* (11-20)-oriented intermetallic CoAu2CuSn4 surface in #156, 10.3 Å thick film: HSE WF 4.52 eV